bare amorphous Al2O3, (dimethylamino)trimethylsilane adsorbed, 1.11 nm² cell; transition-state theory on r2SCAN+rVV10 (remark: one patch of a glass that a learned potential made); k_B T² d ln k_des/dT for molecular desorption at 250 °C 1.80 eV; log10 of the pre-exponential factor for molecular desorption in s⁻¹ at 250 °C 19.1; base-10 logarithm of the rate constant for desorption of the intact molecule in s⁻¹ at 150 °C -2.4; base-10 logarithm of the rate constant for desorption of the intact molecule in s⁻¹ at 250 °C 1.8; base-10 logarithm of the rate constant for desorption of the intact molecule in s⁻¹ at 350 °C 4.5; base-10 logarithm of the rate constant for desorption of the intact molecule in s⁻¹ at 450 °C 6.5
reaction Cu(cod)* + O* → Cu* + cyclo[CH(O)CH2CH2CHCHCH2CH2CH]* on Cu(111), cod: 1,5-cyclooctadiene; optB88-vdW//rev-vdW-DF2 (remark: the same calculation in rev-vdW-DF2 missed its lab check; the saddle is only one stage's, and another may be higher; the barrier may be too low, as DFT didn't follow the whole path; DFT didn't follow the whole path); E_a relative to separately adsorbed reactants 1.25 eV
Si (silicon), Ni at a substitutional site, charge -1, spin 1/2, about Cs symmetry, nucleus: Si with 4 Si at 2.36 Å, 5.98 Å from the atom with the most spin, mean of 2 alike; DFT-HSE06 (remark: not the lowest state that a search found; the ground state is unsure; the isotropic part lacks core polarization); A_iso(²⁹Si) -20.0 MHz; anisotropic ²⁹Si hyperfine constant b (A∥ = a + 2b) -2.94 MHz
cleavage of free C2F5COF⁺ into CF3CFCFO and F with the charge retained on the F fragment, parent molecule: pentafluoropropionyl fluoride; ωB97M-V//ωB97X-D3(BJ) (remark: not checked against measurements); dissociation energy at 0 K 10.00 eV
Ca-V co-doped wurtzite AlN with 16.7% Ca and 8.33% V on the cation sites, no applied stress, one SQS realization with cell contents Al36Ca8V4N48; r2SCAN+rVV10; longitudinal acoustic velocity along c (open circuit) 9.27 km s⁻¹
unsupported (101) nanosheet comprising 8 cationic layers of orthorhombic Pca21-HfO2, polar axis c, with 1 × (3 O replaced by 2 N) on each face per 36 Å² cell, faces named by its polarization as cut; r2SCAN+rVV10 (remark: not checked against measurements; the film left that phase as it relaxed, and what it became depends on the search); mean QTAIM charge of the cations in cation plane 1 from the surface at the positive end of the polarization 2.45 e; mean QTAIM charge of the cations in cation plane 2 from the surface at the positive end of the polarization 2.57 e; mean QTAIM charge of the cations in cation plane 3 from the surface at the positive end of the polarization 2.63 e; mean QTAIM charge of the cations in cation plane 4 from the surface at the positive end of the polarization 2.66 e; mean QTAIM charge of the cations in cation plane 5 from the surface at the positive end of the polarization 2.66 e; mean QTAIM charge of the cations in cation plane 6 from the surface at the positive end of the polarization 2.63 e
MoO2Cl2 on GaN(0001) with 75% of top Ga sites capped by OH and 25% by H2O, non-dissociative adsorption, θ = 0.95 nm⁻²; HSE06-D3//r2SCAN+rVV10 (remark: not checked against measurements; the slab has an unscreened polarization field; the surface is metastable, as it has a lower form; a bond of the surface opens); ΔE_ads (negative means binding) -1.37 eV
alpha-quartz SiO2 in P3221, C on O's site next to interstitial H, in its lowest form at each charge; DFT-HSE06 (remark: it may have changed its form; not checked against measurements); formation enthalpy change of the defect in charge state +1 with +2% equibiaxial strain in the (001) plane, Fermi energy at the valence-band edge -2 meV
diamond-cubic Ge in Fd-3m, La on Ge's site, with the pure elements as reservoirs; rev-vdW-DF2 with HSE06 band edges (remark: an unsure finite-size correction; not converged with the cell's size; not checked against measurements); formation energy (E_F = E_g/2) 0.36 eV; preferred defect charge q with the electron chemical potential at mid-gap 1 e
short-circuited W(110)/Hf0.5Zr0.5O2(001)/W(110) capacitor with a polar Pca2_1 film, 8 cation planes thick, ordered alloy, bcc W strained to fit the film, abrupt single-domain model, polarization counted from cubic fluorite, with Ta in place of all the outermost cations and 1/2 O added for each outermost cation at its top interface, at the bottom electrode; PBEsol with a finer k-mesh on r2SCAN+rVV10 geometries (remark: the same calculation in r2SCAN+rVV10 missed its lab check; includes any change in the interface's bonding); ΔΦ_B for electrons (P away from electrode − P toward electrode) -0.39 eV
ligand transfer from Al(CH3CH(CH2)CH3)3I* to TaI4* giving Al(CH3CH(CH2)CH3)2I* and Ta(CH3CH(CH2)CH3)I4* on Al-terminated Al3Ta(110); r2SCAN+rVV10//rev-vdW-DF2 (remark: the same calculation in rev-vdW-DF2 missed its lab check; a lower path, on which other bonds change too, may exist; further bonds break past the saddle); E_a relative to separately adsorbed reactants 2.46 eV
clean (0001) facet of Ru, reaction Ru(EtCp)2 → C14H17Ru* + H* (by C-H scission; Ru(EtCp)2 = bis(ethylcyclopentadienyl)ruthenium) at a full inhibitor layer of isopropanol (bound by iPrOH → C3H7O* + ½ H2; 3.8 per nm²), 1.57 nm² periodic slab model; r2SCAN+rVV10 (remark: an unconfirmed saddle; the inhibitors move aside, over an unknown barrier); C–H distance between the reacting atoms in the transition state 1.53 Å; H–Ru distance between the reacting atoms in the transition state 1.66 Å; C–Ru distance between the reacting atoms in the transition state 2.45 Å